First-principles data

With CCSD(T)//ωB97X-D3(BJ), we obtain for gaseous V(NH2) (name: amidovanadium) (remark: not checked against measurements) a vertical ionization energy of 6.57 eV, an adiabatic ionization energy of 6.56 eV, a vertical first electron affinity of 0.71 eV, an EA_ad of 0.74 eV and a first VDE of the corresponding monoanion of 0.75 eV.
Calculations on the sublimation 1/2 Cu2(C10H21N2O)2(s) → CuC10H21N2O(g) (C10H21N2O has SMILES CC(C)N=C([N-]C(C)C)OC(C)C) (molecular solid with P21/c symmetry, 4-formula-unit primitive cell, idealized ordered version of a disordered crystal) with r2SCAN+rVV10//rev-vdW-DF2 (remark: the same calculation in rev-vdW-DF2 missed its lab check on differences between like compounds) yield a static-lattice sublimation energy of 326.5 kJ/mol and an enthalpy of sublimation at 298 K, estimated as the static sublimation energy minus 2RT of 321.5 kJ/mol.
With transition-state theory with Eckart tunneling on PBE0-D3(BJ)//ωB97X-D3(BJ), we obtain for the gas-phase reaction Hf(CH3)2Cp2 + B(OH)(OSiH3)2 → Hf(OB(OSiH3)2)(CH3)Cp2 + CH4 (second reactant: a molecular model of boron's hydroxyl; surface modeled: silica) (remark: not checked against measurements) a log10 of the bimolecular rate constant in cm³/(molecule·s) at 100 °C (high-pressure limit) of -20.4, a log10 of the bimolecular rate constant in cm³/(molecule·s) at 200 °C (high-pressure limit) of -19.8, a log10 of the bimolecular rate constant in cm³/(molecule·s) at 300 °C (high-pressure limit) of -19.4 and a log10 of the bimolecular rate constant in cm³/(molecule·s) at 400 °C (high-pressure limit) of -19.1.
Calculations on CH3CCH adsorbed on N-terminated ε-TaN(10-11) with detailed balance with unit sticking on rev-vdW-DF2 (remark: this method missed its lab check on binding energies) yield a log₁₀ of the desorption rate coefficient in s⁻¹ at 200 °C of -19.3, a log₁₀ of the desorption rate coefficient in s⁻¹ at 300 °C of -12.8 and a log₁₀ of the desorption rate coefficient in s⁻¹ at 400 °C of -8.3.
Calculations on gaseous Ni(MeCp)(OH)⁺ (doublet, cation of: hydroxo(methylcyclopentadienyl)nickel) with ωB97X-D3(BJ) yield a q_Hirshfeld(Ni) of 0.42 e, a total Hirshfeld charge of the CH₃C₅H₄ fragment of 0.68 e, a Hirshfeld charge on the hydroxyl group of -0.10 e, a Hirshfeld spin population on the Ni atom of 1.08, a Hirshfeld spin population on the MeCp ligand of -0.34 and a spin population (Hirshfeld) of the hydroxido ligand of 0.26.
With r2SCAN with HSE06 band edges, we obtain for interstitial N in C (space group Fd-3m) (remark: a lower state may be missing; the host's gap may be too narrow) a (+1/0) level relative to the valence band maximum of 0.77 eV, a (+1/0) level's depth below the conduction band minimum of 4.53 eV, a (0/−1) level relative to the valence band maximum of 4.04 eV and a (0/−1) level's depth below the conduction band minimum of 1.26 eV.
With r2SCAN + T-matrix and Boltzmann transport, we obtain for Pt on the Si site in 3C-SiC (net charge +2 per defect, number density 1 x 10^20/cm^3, scattering by free charge carriers excluded) (remark: this method missed its lab check on dopants that give free carriers) a LTC at room temperature with the defect modelled solely by its mass difference ΔM of 174 W/m-K.
With DFT-r2SCAN, we obtain for Sb-substituted SnO2 (P42/mnm, Sn-site dopant fraction x = 4.17%, N_Sb = 1.1×10²¹ cm⁻³) (periodically doped with neutral impurities, r2SCAN cell parameters from before doping, excluding SOC) (remark: the same calculation in HSE06 missed its lab check) a BM shift (undoped host, RBA, same electron density n) of 1.486 eV, an optical effective mass for the same electron doping modeled by a rigid Fermi-level shift in the undoped host of 0.405 m_e and a bare plasma frequency ωp of the pristine host under rigid-band n-type doping to the same carrier density of 1.98 eV.
With ωB97M-V//ωB97X-D3(BJ), we obtain for gaseous TaO2Br (name: bromodioxotantalum) (remark: not checked against measurements) a vertical ionization energy of 10.75 eV, an adiabatic ionization energy of 10.43 eV, a vertical first electron affinity of 2.63 eV, an EA_ad of 2.79 eV and a first VDE of the corresponding monoanion of 3.00 eV.
Calculations on O bound to the Sc vacancy in Al3Sc (space group #221) (O at a site neighboring 3 Al) with RPBE on rescaled r2SCAN geometries (remark: not checked against measurements) yield a ZPE-uncorrected E_bind(O_i–vacancy) with attraction taken as positive of 0.26 eV and a trapping energy of interstitial oxygen at the vacancy (positive if trapping is favourable, including r2SCAN zero-point energy) of 0.26 eV.
Calculations on WC-type NbN (space group P-6m2) (r2SCAN structure) with DFT-r2SCAN yield an areal ballistic conductance for transport normal to the (0001) plane of 0.0683 ×10¹⁵ S/m², an areal ballistic conductance for transport normal to the (10-10) plane of 0.0911 ×10¹⁵ S/m², an areal ballistic conductance for transport normal to the (11-20) plane of 0.0913 ×10¹⁵ S/m² and an areal ballistic conductance for transport normal to the (10-11) plane of 0.0838 ×10¹⁵ S/m².
With harmonic transition-state theory on r2SCAN+rVV10//rev-vdW-DF2, we obtain for MoF* + H* -> Mo* + HF* on molybdenum(321) (remark: the same calculation in rev-vdW-DF2 missed its lab check on barriers) a log10 of the forward rate constant in s⁻¹ at 200 °C, per site at unit coverages of -11.5, a log10 of the forward rate constant in s⁻¹ at 300 °C, per site at unit coverages of -7.2, a log10 of the forward rate constant in s⁻¹ at 400 °C, per site at unit coverages of -4.1 and a log10 of the backward rate constant in site⁻¹ s⁻¹ at 300 °C and unit coverages of 10.9.
Calculations on C2H6_ad → 2 CH3_ad on Ru(10-11) with optB88-vdW//rev-vdW-DF2 (remark: not checked against measurements) yield a ΔEr (each adsorbed species calculated separately) of -0.49 eV.
Calculations on [Ce(HPO4)(H2O)8]⁺(aq) (tricapped trigonal prismatic, doublet, ligand bound by 1 phosphoryl O, protonated at phosphoryl O; ligand, in any protonation state: phosphate) with ωB97M-V/SMD//B3LYP-D4 with no outer waters yield a Wiberg bond order from Ce to the ligand's phosphoryl O of 0.48, a lowest Ce–O(H2O) WBI of 0.25 and a maximum Ce–OH₂ Wiberg bond index of 0.29.
With DFT-r2SCAN, we obtain for W (space group #229) (uniaxial tension along [111] superimposed on a constant hydrostatic pressure of 4 GPa, other stress components relaxed, stress and strain relative to the hydrostatic state) (remark: not checked against measurements) an ideal tensile strength σ_ideal at the first Cauchy stress maximum of 45.1 GPa and an engineering strain corresponding to the ideal tensile strength of 25 %.
With CCSD(T)//ωB97X-D3(BJ), we obtain for the gas-phase dissociative electron attachment e⁻ + SiCl2(NMe3) → SiCl(NMe3) + Cl⁻ (remark: not checked against measurements) a 0 K thermochemical threshold energy of 0.90 eV.
With transition-state theory on rev-vdW-DF2//r2SCAN+rVV10, we obtain for the reaction Ru(dmbd)(CO)3 → Ru(dmbd)(CO)2* + CO* (Ru(dmbd)(CO)3 = tricarbonyl(2,3-dimethylbutadiene)ruthenium) at a full inhibitor layer of acetic acid (bound by AcOH → C2H3O2* + ½ H2; 6.7 per nm²) on clean copper (111) surface (A = 1.48 nm², P = 10 Pa) (remark: not checked against measurements; a higher saddle may lie on the way; a surface atom is drawn up, over an unknown barrier; from a constrained structure, not a true saddle; with estimated vibrations) a log10 of the rate constant from the adsorbed state in s⁻¹ at 250 °C of -11.0.
With r2SCAN+rVV10, we obtain for the reaction Si-O + H2O → Si-OH + H-O of one molecule with one Si-O bond in amorphous Si42C10O64 cell representing H-free SiOC with 9 at.% C (one bond chosen as representative, 1.63 Å long, coordination 4 O at the attacked Si and 2 Si at the leaving O, angle at that O 134°) (remark: not checked against measurements; the glass is a bond-switching model) a relative energy ΔE of the reactant complex (free gas + empty glass = 0) of -0.20 eV.
In the lab, Ge (Fd-3m) shows a defect level above the valence band of 0.16 eV (for Mn, 300 K, acceptor) and a defect level below the conduction band of 0.37 eV (for Mn, acceptor, Hall and photoconductivity). With DFT-HSE06, we obtain for Mn on Ge's site in diamond-cubic Ge (space group Fd-3m) (net spin 3 μB at charge 0 and 4 μB at charge -1) (remark: may be a broken-symmetry spin state) a (0/−1) level relative to the valence band maximum of 0.19 eV and a (0/−1) level's depth below the conduction band minimum of 0.60 eV.
Calculations on the reaction GaCl3(g) → GaCl2* + Cl* (dissociative adsorption) at the two atoms of one dimer (bare Si and bare Si) on Cl/Si(001)-(2×1), Cl-covered everywhere but the reaction site (surface supercell of 2.36 nm²) with r2SCAN+rVV10 yield a d(Ga-Si) of the new bond, product of 2.42 Å and a d(Cl-Si) of the new bond, product of 2.10 Å.
Calculations on the gas-phase reaction InCl2(OtBu) → InCl2 + OtBu with ωB97M-V//PBE0-D3(BJ) (remark: not checked against measurements) yield an enthalpy of bond dissociation at 298 K of 295.3 kJ/mol, a Gibbs free energy of reaction at 298 K and 1 bar of 241 kJ/mol, a Gibbs free energy of reaction at 500 K and 1 bar of 201 kJ/mol and a Gibbs free energy of reaction at 700 K and 1 bar of 161 kJ/mol.
With DFT-r2SCAN, we obtain for an O atom (bonded to 4 Zn at 1.91 to 2.08 Å) in non-crystalline InGaZnO4 formed by cooling at 270 kelvin per picosecond (quenched structure 2, no defects) (remark: such values missed their lab check; a learned potential made the glass) a C_Q(¹⁷O) of 2.89 MHz and an EFG asymmetry parameter η of 0.47.
With r2SCAN+rVV10, we obtain for the reaction Hf(NO3)4 → Hf(NO3)3* + NO3* on amorphous WO3 with 4.1 OH per nm² (a model of tungsten's native oxide) (1.46 nm² cell) (remark: this method missed its lab check on barriers; one patch of a glass that a learned potential made; the saddle covers only part of the step) a ΔE‡ (from the adsorbed state) of 0.67 eV and a transition-state energy relative to the separated reactants of -0.80 eV.
With rev-vdW-DF2//r2SCAN+rVV10, we obtain for the reaction Al(dmae)* + 2 F* → Al vacancy + AlF2(dmae)(g) (dmae = 2-dimethylaminoethoxide) at a top Al atom (originally bonded to 3 O and 3 F) on fluorinated α-Al2O3(0001), θ(F) = 15.3 nm⁻² (cell area 1.37 nm²) (remark: not checked against measurements) an energy cost of releasing the etch product from the surface into the gas phase of 3.13 eV.
Calculations on WSF4 sublimation (chain structure, space group Pca21, 8 formula units per primitive cell) with r2SCAN+rVV10//rev-vdW-DF2 (remark: the same calculation in rev-vdW-DF2 missed its lab check on differences between like compounds) yield a static-lattice sublimation energy of 83.2 kJ/mol and a solid-to-gas enthalpy change at 298 K of 78.5 kJ/mol.
With HSE06 on r2SCAN geometries, we obtain for an O atom (bonded to 2 In and 2 Ga; 3.59 Å from the defect) at an O vacancy holding one H (charge +1; as H on metal; the missing O was bonded to 3 In and 1 Ga; nearest metals Ga at 1.8 Å, In at 2.3 Å, In at 2.4 Å, In at 2.8 Å and In at 3.7 Å) in amorphous oxide of In and Ga in the atomic ratio 3:1 (remark: such values missed their lab check; a learned potential made the glass) a C_Q(¹⁷O) of 2.24 MHz.
Calculations on Cu5 cluster adsorbed on clean TiC(100) (unreacted with the surface) with r2SCAN+rVV10 (remark: this method missed its lab check) yield an energy of the heaped or upright form less the flat-lying form of -0.12 eV.
Calculations on Gd-doped polar orthorhombic Hf0.5Zr0.5O2 (Pca2₁) with Gd on 6.25% of cation sites and charge-compensating vacancies on 1.56% of O sites ((111) film, εxx = εyy = -1%, single SQS cell (Hf15Zr15Gd2O63), lowest unconstrained switching pathway found, 32 f.u. switched) with DFT-r2SCAN (remark: not checked against measurements) yield an energy barrier for polarization reversal of 42.6 meV per formula unit.
With DFT-HSE06, we obtain for V_O with added H near the a-Al2O3/a-InGaZn4O7 interface (1.0 Å from interface 1 on the amorphous InGaZn4O7 side) (remark: one site in one model; a lower structure may be missing; not checked against measurements) an E_bind of H (isolated-atom reference, positive = stable against loss of the atom), EF at the amorphous InGaZn4O7 CBM of 2.65 eV.
Calculations on the reaction O-Hf(NEtMe)3* + O → O-Hf(NEtMe)2(NMeCHMe)* + OH (hydrogen abstraction by a radical; following O-H* + Hf(NEtMe)4 → O-Hf(NEtMe)3* + HNEtMe; the grafted Hf is bonded to two O of the surface) on hydroxylated monoclinic HfO2(-111) with 2.3 terminal and 2.3 bridging OH/nm² (surface supercell of 1.31 nm²) with ωB97M-V//r2SCAN+rVV10 (remark: not checked against measurements) yield a reaction energy with both reactants and products at infinite separation of -0.47 eV and a reaction energy from separated reactants to separated products, best site found of -0.52 eV.
With r2SCAN+rVV10//rev-vdW-DF2, we obtain for AlHF on Al-terminated RuAl(100) (remark: the same calculation in rev-vdW-DF2 missed its lab check) a formation energy referenced to solid aluminum and HF gas of -2.05 eV.
Calculations on one NH3 molecule in non-crystalline sp² BN (closest guest–host pair H···N at 2.07 Å, in one cell's bottleneck, bounded by a ring of 8 B plus 8 N and centred 2.24 Å from the nearest atom of the glass without the guest) with PBE0-D3(BJ) on r2SCAN+rVV10 geometries (remark: not checked against measurements; the glass is a bond-switching model; for the intact gas, which may also react with the glass; a lower path may be missing) yield a permeation barrier (highest point on the lowest-barrier path through the glass, relative to the free gas) of 1.36 eV and a diffusion energy barrier ΔE_diff (top of the easiest pathway through the glass, with the lowest-energy site as zero) of 2.73 eV.